First-principles data

Crystal	System	Functional	Remark	Minimum log10 ratio of the uptake rate on Ru(0001) to that on SiO2 at 250 °C	Minimum log10 ratio of the uptake rate on Ru(0001) to that on SiO2 at 350 °C	Upper bound of log_10(r_Ru(0001)/r_SiO2), r = uptake rate, at 250 °C	Upper bound of log_10(r_Ru(0001)/r_SiO2), r = uptake rate, at 350 °C
bare Ru(0001) versus amorphous SiO2 with 4.1 OH per nm²	initial uptake of tricarbonyl(trimethylenemethane)ruthenium after the inhibitor iodoethane (100 Pa; a full layer wherever it stays), precursor at 10 Pa	transition-state theory on optB88-vdW//r2SCAN+rVV10 (no better than guessing on published processes)	r2SCAN+rVV10 missed its lab check on sticking probabilities; first steps on ideal surfaces, not a film's selectivity; one patch of a glass that a learned potential made; the limits are for a further step that takes 1 s or no time; the reference surface relaxed to a lower form; the slab has a lower form; this approach missed its lab check on selectivity; uptake on Ru(0001) is rough	-5.3	-6.1	-3.1	0.0